Within rev-vdW-DF2, As2GeTe4 (space group R3m) (R3m order with 20% unlike pairs) is found to have a ΔE relative to the R-3m ordered structure (40% unlike pairs) of -2.966 meV/atom.